First-principles data

GaMg3Ni2 (space group #227), (110) slab
functional: r2SCAN
remark: on the Mg2Ni2Ga side of (110)
E_a(H2(g) dissociative adsorption, r2SCAN): 0 eV

BaThPd2P2 (space group P63/mmc), (0001) surface
functional: RPBE
RPBE-calculated hydrogen adsorption energy ΔE_H*: -0.42 eV

FeHf9W4 (space group #194)
functional: r2SCAN
formation energy per atom: -0.1 eV per atom

Cd2Hg3 (space group #43)
functional: r2SCAN
magnetic moment: 0.0 μ_B/atom

GePdZr2 (space group #11)
functional: r2SCAN+rVV10
formation energy per atom: -0.8 eV per atom

B2 PdSc
functional: r2SCAN+rVV10
magnetic moment: 0.0 μ_B/atom

Ag2O6TeZr (space group #148), (11-23) slab
functional: the study of adsorption in HSE06+D4 (starting from r2SCAN's structures)
energy of adsorption of H2O from the D4-corrected HSE06 hybrid functional: -0.95 eV
energy of adsorption of NH3 from the D4-corrected HSE06 hybrid functional: -1.15 eV
adsorption energy of H2O relative to that of NH3 at the HSE06-D4 level: 0.20 eV

full-Heusler GeMnNi2
functional: r2SCAN
magnetic moment: 1.1 μ_B/atom

Se4TeY5 (space group #12)
functional: r2SCAN
formation energy per atom: -1.9 eV per atom

In2NSr4 (space group #141)
functional: r2SCAN
formation energy per atom: -0.6 eV per atom

CuPd6Te (space group #12), (112) slab
functional: r2SCAN
surface energy per unit area: 1.2 J m-2

AsInSe (space group #62), fluorine interstitial (F_i)
functional: the study of a defect in DD-RSH-CAM (with r2SCAN+rVV10's lattice and size correction)
donor level below the CBM (DD-RSH-CAM): 0.52 eV
defect acceptor ionization energy E_A − E_V from DD-RSH-CAM: 0.80 eV
min(E_T − E_V, E_C − E_T) for the deepest defect level in DD-RSH-CAM: 0.52 eV